- AgCoF4 (Cmmm): r2SCAN+U (remark: elastically unstable) stiffness coefficient c44 20.3 GPa, stiffness coefficient c55 2.1 GPa, stiffness coefficient c66 -1.1 GPa
- BaCuSn (C2/m): DFT (r2SCAN) stiffness coefficient c11 55.5 GPa, stiffness coefficient c12 21.3 GPa, stiffness coefficient c13 25.3 GPa, stiffness coefficient c22 96.5 GPa, stiffness coefficient c23 22.2 GPa, stiffness coefficient c33 52.0 GPa
- CrV3Se6 (P-1): DFT (r2SCAN) stiffness coefficient c11 115 GPa, stiffness coefficient c12 45.4 GPa, stiffness coefficient c13 40.6 GPa, stiffness coefficient c22 111 GPa, stiffness coefficient c23 37.2 GPa, stiffness coefficient c33 87.6 GPa
- Nb2S (C2/m): DFT (r2SCAN) stiffness coefficient c11 210 GPa, stiffness coefficient c12 87.3 GPa, stiffness coefficient c13 92.3 GPa, stiffness coefficient c22 267 GPa, stiffness coefficient c23 96.3 GPa, stiffness coefficient c33 234 GPa
- Ba6PdP (C2/m): r2SCAN+rVV10 stiffness coefficient c44 5.1 GPa, stiffness coefficient c55 10.1 GPa, stiffness coefficient c66 6.0 GPa, stiffness coefficient c15 -1.8 GPa, stiffness coefficient c25 0.0 GPa, stiffness coefficient c35 -0.8 GPa
- Zn2Sn2As3P (C2): r2SCAN+rVV10 stiffness coefficient c44 49.5 GPa, stiffness coefficient c55 33.8 GPa, stiffness coefficient c66 49.7 GPa, stiffness coefficient c15 -11.1 GPa, stiffness coefficient c25 -0.1 GPa, stiffness coefficient c35 12.5 GPa
- TlOsBr6 (C2/c): r2SCAN+rVV10 stiffness coefficient c46 -1.1 GPa
- MoGe2 (Pnma): DFT (r2SCAN) stiffness coefficient c44 126 GPa, stiffness coefficient c55 132 GPa, stiffness coefficient c66 135 GPa
- Sr2Rh3Sb (P63/mmc): DFT (r2SCAN) stiffness coefficient c11 172 GPa, stiffness coefficient c12 65.1 GPa, stiffness coefficient c13 71.1 GPa, stiffness coefficient c33 168 GPa, stiffness coefficient c44 26.6 GPa
- Ni4Zn3Al (P4/mmm): DFT (r2SCAN) stiffness coefficient c11 244 GPa, stiffness coefficient c12 110 GPa, stiffness coefficient c13 161 GPa, stiffness coefficient c33 185 GPa, stiffness coefficient c44 125 GPa, stiffness coefficient c66 89.5 GPa
- LiDyW2O8 (P2/c): DFT (r2SCAN) stiffness coefficient c46 15.8 GPa
- Ho(OH)2Cl (P2_1/m): r2SCAN+rVV10 stiffness coefficient c46 5.7 GPa
- KPrGeSe4 (P21): r2SCAN+rVV10 stiffness coefficient c11 59.9 GPa, stiffness coefficient c12 14.5 GPa, stiffness coefficient c13 12.5 GPa, stiffness coefficient c22 54.7 GPa, stiffness coefficient c23 10.3 GPa, stiffness coefficient c33 35.7 GPa
- C18H12CrF6 (P-1): r2SCAN+rVV10 stiffness coefficient c11 21.4 GPa, stiffness coefficient c12 10.5 GPa, stiffness coefficient c13 8.9 GPa, stiffness coefficient c22 15.9 GPa, stiffness coefficient c23 9.0 GPa, stiffness coefficient c33 19.0 GPa
- CoAu2F8 (C2/m): r2SCAN+U+rVV10 stiffness coefficient c11 83.8 GPa, stiffness coefficient c12 33.5 GPa, stiffness coefficient c13 59.9 GPa, stiffness coefficient c22 155 GPa, stiffness coefficient c23 53.8 GPa, stiffness coefficient c33 202 GPa
- Cd3TeS2 (Fdd2): r2SCAN+rVV10 stiffness coefficient c44 23.0 GPa, stiffness coefficient c55 23.1 GPa, stiffness coefficient c66 8.4 GPa
- Pb2HgF6 (Immm): DFT (r2SCAN) stiffness coefficient c44 9.0 GPa, stiffness coefficient c55 25.4 GPa, stiffness coefficient c66 11.4 GPa
- Hf2TiRu3 (P4/mmm): DFT (r2SCAN) stiffness coefficient c11 416 GPa, stiffness coefficient c12 109 GPa, stiffness coefficient c13 115 GPa, stiffness coefficient c33 418 GPa, stiffness coefficient c44 85.4 GPa, stiffness coefficient c66 86.7 GPa
- LaBi2O6 (P-31m): DFT (r2SCAN) stiffness coefficient c11 199 GPa, stiffness coefficient c12 111 GPa, stiffness coefficient c13 82.5 GPa, stiffness coefficient c33 109 GPa, stiffness coefficient c44 51.2 GPa, stiffness coefficient c15 12.2 GPa
- HgZnS2 (Pmn21): DFT (r2SCAN) stiffness coefficient c11 94.6 GPa, stiffness coefficient c12 56.9 GPa, stiffness coefficient c13 41.8 GPa, stiffness coefficient c22 107 GPa, stiffness coefficient c23 44.4 GPa, stiffness coefficient c33 113 GPa
- NaSmCoWO6 (P2_1): r2SCAN+U stiffness coefficient c46 -0.5 GPa
- CsPb3Br7 (C2/m): r2SCAN+rVV10 stiffness coefficient c44 11.7 GPa, stiffness coefficient c55 12.5 GPa, stiffness coefficient c66 7.3 GPa, stiffness coefficient c15 5.7 GPa, stiffness coefficient c25 9.4 GPa, stiffness coefficient c35 1.3 GPa
- Sr3Mg3Ga8 (Immm): DFT (r2SCAN) stiffness coefficient c44 40.5 GPa, stiffness coefficient c55 35.7 GPa, stiffness coefficient c66 57.6 GPa
- SrRhCu (Imma): DFT (r2SCAN) stiffness coefficient c11 117 GPa, stiffness coefficient c12 64.4 GPa, stiffness coefficient c13 74.5 GPa, stiffness coefficient c22 154 GPa, stiffness coefficient c23 70.0 GPa, stiffness coefficient c33 123 GPa
- La6Te3SeS2 (C2/m): r2SCAN+rVV10 stiffness coefficient c46 27.0 GPa
- HfPtIn (P-62m): DFT (r2SCAN) stiffness coefficient c11 259 GPa, stiffness coefficient c12 128 GPa, stiffness coefficient c13 123 GPa, stiffness coefficient c33 198 GPa, stiffness coefficient c44 88.9 GPa
- SrCa3Ru4O12 (Pm): DFT (r2SCAN) stiffness coefficient c11 274 GPa, stiffness coefficient c12 120 GPa, stiffness coefficient c13 173 GPa, stiffness coefficient c22 343 GPa, stiffness coefficient c23 121 GPa, stiffness coefficient c33 288 GPa
- CeMn4Al8 (I4/mmm): DFT (r2SCAN) stiffness coefficient c11 227 GPa, stiffness coefficient c12 17.8 GPa, stiffness coefficient c13 28.2 GPa, stiffness coefficient c33 183 GPa, stiffness coefficient c44 72.2 GPa, stiffness coefficient c66 63.0 GPa
- KAsF6 (R-3): DFT (r2SCAN) stiffness coefficient c15 -0.6 GPa
- Sc2Co4GaGe3 (P-4m2): DFT (r2SCAN) stiffness coefficient c11 169 GPa, stiffness coefficient c12 129 GPa, stiffness coefficient c13 123 GPa, stiffness coefficient c33 157 GPa, stiffness coefficient c44 48.0 GPa, stiffness coefficient c66 66.4 GPa
- SrGeO2S (Cmcm): DFT (r2SCAN) stiffness coefficient c44 35.9 GPa, stiffness coefficient c55 9.8 GPa, stiffness coefficient c66 21.1 GPa
- CaYGa2 (Amm2): DFT (r2SCAN) stiffness coefficient c44 32.7 GPa, stiffness coefficient c55 44.7 GPa, stiffness coefficient c66 55.6 GPa